Computed values

crystal & system & functional & remark & result \\
\hline
the reaction CH3CH2OH* → CH3CHOH* + H* on Mo(110) precovered with 4.5 N(CH3)2 per nm² & 1.12 nm² cell & harmonic transition-state theory on RPBE//rev-vdW-DF2 & the layer rearranges into a higher form than its reference, and a lower one may exist; the reactant is unbound in this method, so this means little & log10 of the forward rate constant in s⁻¹ (200 °C) 0.0; log10 of the forward rate constant in s⁻¹ (300 °C) 1.9; log10 of the forward rate constant in s⁻¹ (400 °C) 3.3 \\
reaction Co(CO)$_{3}$(NO)* → Co(CO)$_{3}$* + NO* on Co/Si-terminated CoSi(100) precovered with 12.8 H per nm² & 1.17 nm² cell & harmonic transition-state theory on optB88-vdW//rev-vdW-DF2 & the same calculation in rev-vdW-DF2 missed its lab check on clean surfaces' barriers; the layer rearranges into a higher form than its reference, and a lower one may exist; an adsorbed state may be short-lived; it may split as it lands; only an estimate, as no saddle converged; may be too fast, as any rise to the separated fragments isn't counted; further bonds break past the saddle & log10 of the forward rate constant in s⁻¹ (200 °C) 5.7; log10 of the forward rate constant in s⁻¹ (300 °C) 7.0; log10 of the forward rate constant in s⁻¹ (400 °C) 8.0 \\
dissociation of adsorbed Al(C$_{2}$H$_{5}$)(CH$_{3}$O) into adsorbed Al(C$_{2}$H$_{5}$) and CH$_{3}$O on the Al-terminated (110) surface of D0₂₃ ZrAl$_{3}$ & - & harmonic transition-state theory on RPBE//rev-vdW-DF2 & - & log10 of the forward rate constant in s⁻¹ (200 °C) 5.1; log10 of the forward rate constant in s⁻¹ (300 °C) 6.3; log10 of the forward rate constant in s⁻¹ (400 °C) 7.1; log10 of the backward rate constant in s⁻¹ (300 °C, per site at unit coverages) 7.0 \\
reaction CHCHCCHC* → CHCHCCH* + C* on Mo/Si-terminated tetragonal MoSi$_{2}$(110) & - & harmonic transition-state theory on rev-vdW-DF2 & this method missed its lab check on barriers & log10 of the forward rate constant in s⁻¹ (200 °C) -0.8; log10 of the forward rate constant in s⁻¹ (300 °C) 1.6; log10 of the forward rate constant in s⁻¹ (400 °C) 3.3; log10 of the backward rate constant in s⁻¹ (300 °C, per site at unit coverages) 1.0 \\
CH$_{3}$CH(CH$_{3}$)OH* → CH$_{3}$C(CH$_{3}$)OH* + H* on EtCp-precovered Rh(111) (1.9 EtCp/nm²) & 1.57 nm² cell & harmonic transition-state theory on optB88-vdW//rev-vdW-DF2 & the same calculation in rev-vdW-DF2 missed its lab check on clean surfaces' barriers; may be too fast, as any rise to the separated fragments isn't counted & log10 of the forward rate constant in s⁻¹ (200 °C) 5.1; log10 of the forward rate constant in s⁻¹ (300 °C) 6.5; log10 of the forward rate constant in s⁻¹ (400 °C) 7.5 \\
reaction Ni(dmap)2* → Ni(dmap)* + dmap* on Al/Ni-terminated NiAl(110) precovered with 4.9 C2H5 per nm² & 1.64 nm² cell, dmap: 1-dimethylamino-2-propoxide & harmonic transition-state theory on RPBE//rev-vdW-DF2 & the layer rearranges into a higher form than its reference, and a lower one may exist; the saddle is mainly another motion than the bond's breaking; may be too fast, as any rise to the separated fragments isn't counted; DFT didn't follow the whole path; the reactant is unbound in this method, so this means little & log10 of the forward rate constant in s⁻¹ (200 °C) -12.9; log10 of the forward rate constant in s⁻¹ (300 °C) -8.5; log10 of the forward rate constant in s⁻¹ (400 °C) -5.3 \\
reaction Ru(cymene)(chd)* → Ru(chd)* + cymene* on Ru(10-15) precovered with 0.6 cymene per nm² & 1.69 nm² cell, chd: 1,3-cyclohexadiene, cymene: p-cymene & harmonic transition-state theory on RPBE//rev-vdW-DF2 & an adsorbate's ring lies on the surface, and has nearly left its metal; it may split as it lands; the barrier may be far too high, as the path may not begin at the reactant's lowest pose; the search may have missed a lower arrangement of the layer; may be too fast, as any rise to the separated fragments isn't counted & log10 of the forward rate constant in s⁻¹ (200 °C) 2.8; log10 of the forward rate constant in s⁻¹ (300 °C) 4.6; log10 of the forward rate constant in s⁻¹ (400 °C) 5.8 \\
reaction AlH(CH3)2* → AlH(CH3)* + CH3* on Al-terminated RuAl(100) precovered with 2.5 (EtCp) per nm² & 1.61 nm² cell & harmonic transition-state theory on RPBE//rev-vdW-DF2 & the layer rearranges into a higher form than its reference, and a lower one may exist; the barrier may be too high, as the path starts above the reactants' lowest state; the search may have missed a lower arrangement of the layer; the barrier may be too low, as DFT didn't follow the whole path; the reactant is unbound in this method, so this means little & log10 of the forward rate constant in s⁻¹ (200 °C) -6.7; log10 of the forward rate constant in s⁻¹ (300 °C) -3.2; log10 of the forward rate constant in s⁻¹ (400 °C) -0.8 \\
reaction Ir(MeCp)(cod)* → Ir(cyclo[C(CH2)CHCHCHCH])(cod)* + H* on Ir(100) & cod: 1,5-cyclooctadiene & harmonic transition-state theory on optB88-vdW//rev-vdW-DF2 & the same calculation in rev-vdW-DF2 missed its lab check on barriers & log10 of the forward rate constant in s⁻¹ (200 °C) 7.4; log10 of the forward rate constant in s⁻¹ (300 °C) 8.3; log10 of the forward rate constant in s⁻¹ (400 °C) 9.0; log10 of the reaction probability per collision from the gas (300 °C) 0.0 \\
surface step SiH$_{4}$* + F* ⟶ SiH$_{3}$* + HF* on Mo$_{5}$Si$_{3}$(110) terminated by Si & - & harmonic transition-state theory on r2SCAN+rVV10//rev-vdW-DF2 & the same calculation in rev-vdW-DF2 missed its lab check on barriers; only an estimate, as no saddle converged & log10 of the forward rate constant in s⁻¹ (200 °C, per site at unit coverages) -2.6; log10 of the forward rate constant in s⁻¹ (300 °C, per site at unit coverages) 0.1; log10 of the forward rate constant in s⁻¹ (400 °C, per site at unit coverages) 2.1; log10 of the backward rate constant in s⁻¹ (300 °C, per site at unit coverages) 6.8 \\
H transfer to the surface (CoH(PF$_{3}$)$_{4}$* → Co(PF$_{3}$)$_{4}$* + H*) on the Si-terminated CoSi$_{2}$(111) slab with a preadsorbed Cl layer of 5.4 atoms nm⁻² & 1.49 nm² cell & harmonic transition-state theory on RPBE//rev-vdW-DF2 & only an estimate, as no saddle converged; may be too fast, as any rise to the separated fragments isn't counted; the reactant is unbound in this method, so this means little & log10 of the forward rate constant in s⁻¹ (200 °C) 1.9; log10 of the forward rate constant in s⁻¹ (300 °C) 3.8; log10 of the forward rate constant in s⁻¹ (400 °C) 5.1 \\
scission of SiH$_{3}$CH$_{3}$* into CH$_{3}$* and SiH$_{3}$* on Si-terminated TiSi$_{2}$ (111) in the C54 structure, precovered with 5.9 I atoms per nm² & 1.36 nm² cell & harmonic transition-state theory on RPBE//rev-vdW-DF2 & the layer has a lower arrangement that the search missed; DFT didn't follow the whole path; the reactant is unbound in this method, so this means little & log10 of the forward rate constant in s⁻¹ (200 °C) -14.0; log10 of the forward rate constant in s⁻¹ (300 °C) -9.9; log10 of the forward rate constant in s⁻¹ (400 °C) -7.0 \\
C$_{2}$H$_{2}$* → 2 CH* on Si-terminated Mo$_{3}$Si(110) with 11.8 nm⁻² of preadsorbed N & 1.35 nm² cell & harmonic transition-state theory on RPBE//rev-vdW-DF2 & the surface itself rearranges; the layer rearranges into a higher form than its reference, and a lower one may exist; the layer has a lower arrangement that the search missed; the layer rearranges into a lower form than its reference; may include a further rebuilding of the surface & log10 of the forward rate constant in s⁻¹ (200 °C) 3.1; log10 of the forward rate constant in s⁻¹ (300 °C) 4.8; log10 of the forward rate constant in s⁻¹ (400 °C) 6.0; log10 of the backward rate constant in s⁻¹ (300 °C, per site at unit coverages) -3.1 \\
dissociation of Ni(cyclo[CCHCHCHCH])* into Ni* and cyclo[CCHCHCHCH]* on the Al-terminated Ni$_{2}$Al$_{3}$(10$\bar{1}$1) surface & - & harmonic transition-state theory on r2SCAN+rVV10//rev-vdW-DF2 & the same calculation in rev-vdW-DF2 missed its lab check on barriers; the saddle is mainly another motion than the bond's breaking & log10 of the forward rate constant in s⁻¹ (200 °C) -4.6; log10 of the forward rate constant in s⁻¹ (300 °C) -1.5; log10 of the forward rate constant in s⁻¹ (400 °C) 0.8; log10 of the backward rate constant in s⁻¹ (300 °C, per site at unit coverages) 5.2 \\
reaction Cu(P(CH3)3)(Cp)* → Cu(P(CH3)3)* + (Cp)* on Al-terminated θ-CuAl2(001) precovered with 6.0 C2H5 per nm² & 1.83 nm² cell & harmonic transition-state theory on RPBE//rev-vdW-DF2 & the surface itself rearranges; it may split as it lands; the saddle has no imaginary mode on a rigid slab; the layer rearranges into a higher form than its reference, and a lower one may exist; the search may have missed a lower arrangement of the layer; getting through the layer probably has a higher barrier; may be too fast, as any rise to the separated fragments isn't counted; the reactant is unbound in this method, so this means little & log10 of the forward rate constant in s⁻¹ (200 °C) -36.7; log10 of the forward rate constant in s⁻¹ (300 °C) -28.7; log10 of the forward rate constant in s⁻¹ (400 °C) -23.0 \\
elementary step AlH$_{3}$I* → AlH$_{3}$* + I* on the Al/Cu-terminated η2-CuAl(001) surface, with cell axes ordered b < c < a & - & harmonic transition-state theory on optB88-vdW//rev-vdW-DF2 & the same calculation in rev-vdW-DF2 missed its lab check on barriers & log10 of the forward rate constant in s⁻¹ (200 °C) 7.7; log10 of the forward rate constant in s⁻¹ (300 °C) 8.5; log10 of the forward rate constant in s⁻¹ (400 °C) 9.1; log10 of the backward rate constant in s⁻¹ (300 °C, per site at unit coverages) 7.4 \\